Computed values

compound, symmetry, case, method, density of states within about 0.4 eV of the Fermi energy [states/eV per atom]
radium lutetium molybdenum oxide (Ra2LuMoO6), "Fm-3m, no. 225", "neutral vacancy on the Lu sublattice, 40-atom host supercell", SOGGA, 0.137
Cu2Sn, P4/nmm, "Ge substituting for Sn, 1 in 8", SG4, 0.320
niobium gallium carbide (Nb4GaC2), "R-3m, no. 166", "neutral vacancy on the Nb sublattice (site 2 of 2), 28-atom host supercell", TM, 0.452
Ni-In-Sn compound Ni4InSn6, "I-42m, no. 121", -, SCAN+rVV10, 0.494
TaNb2N3, Imm2, -, DFT (LDA), 0.145
Mg-Y-Zn compound Mg3YZn3, "P63/m, no. 176", "neutral vacancy on the Y sublattice, 28-atom host supercell", SOGGA, 0.452
scandium carbide (Sc5C), "R-3m, no. 166", "P-for-C substitution, 1 out of 4", TM, 1.335
yttrium tetraboride, "P4/mbm, no. 127", -, rev-vdW-DF2, 0.116